Simulation summary

| Crystal | Symmetry | Case | Functional | Remark | Result |
|---|---|---|---|---|---|
| Ga8P3As5 | P2 | - | HSE06 | - | theoretical widest band gap in the vicinity of the Fermi level 1.874 eV; theoretical electronic gap between occupied and empty levels 1.874 eV |
| monoclinic Mg2Cd2S3Se | Cm, No. 8 | Mg_{i} (q = 0), supercell size: 32 atoms | HSE06 | doubtful | theoretical widest band gap in the vicinity of the Fermi level 1.189 eV |
| tetragonal MgCdGe2P4 | I-4, No. 82 | S_{P}, 1 in every 16 substituted | HSE06 | - | theoretical widest band gap in the vicinity of the Fermi level 1.466 eV; theoretical electronic gap between occupied and empty levels 0.000 eV |
| monoclinic Hg3Zn5SSe7 | Pm, No. 6 | Ga_{Hg} (next to 4 Se), 1 in every 6 substituted | PBEsol | - | theoretical widest band gap in the vicinity of the Fermi level 0.278 eV; theoretical electronic gap between occupied and empty levels 0.000 eV |
| Mg23MnB8N24 | I4mm | - | HSE06 | - | theoretical widest band gap in the vicinity of the Fermi level 1.357 eV; theoretical electronic gap between occupied and empty levels 1.357 eV; maximum spin magnetic moment on a single atom 4.083 Bohr magnetons |
| Al2NP | Pmc21 | O substituting for N, 1 in 16 | HSE06 | - | theoretical widest band gap in the vicinity of the Fermi level 1.230 eV; theoretical electronic gap between occupied and empty levels 0.000 eV |
| cubic Cs2ScAgF6 | Fm-3m, No. 225 | Ag_{i} (q = 0), supercell size: 40 atoms | HSE06 | - | theoretical widest band gap in the vicinity of the Fermi level 3.947 eV; theoretical electronic gap between occupied and empty levels 0.751 eV; net spin magnetization integrated over the cell 1 Bohr magnetons; maximum spin magnetic moment on a single atom 0.115 Bohr magnetons |
| orthorhombic K2LiSb | Cmcm, No. 63 | V_{Sb} (q = 0), supercell size: 32 atoms | r2SCAN | - | theoretical widest band gap in the vicinity of the Fermi level 0.275 eV; theoretical electronic gap between occupied and empty levels 0.020 eV |
| orthorhombic RbAu2PSe4 | I222, No. 23 | - | HSE12s+SOC | - | theoretical widest band gap in the vicinity of the Fermi level 1.861 eV; theoretical electronic gap between occupied and empty levels 1.861 eV |
| monoclinic SrSnS2 | Cm, No. 8 | - | B1WC | - | theoretical widest band gap in the vicinity of the Fermi level 1.089 eV; theoretical electronic gap between occupied and empty levels 1.089 eV |
| Al6C3N2 | R-3m | - | HSE06 | - | theoretical widest band gap in the vicinity of the Fermi level 0.384 eV; theoretical electronic gap between occupied and empty levels 0.384 eV |
| alpha-Cs2CdI4 | P21/m, No. 11 | - | PBEsol+D3(BJ) | - | theoretical widest band gap in the vicinity of the Fermi level 2.743 eV; theoretical electronic gap between occupied and empty levels 2.743 eV |